Computed values

(Sr, O) pair in the Al₆Ga₃₀N₃₆ host / HSE06 level and multiphonon plus radiative capture, with detailed balance / DLTS peak temperature T_m: 313 K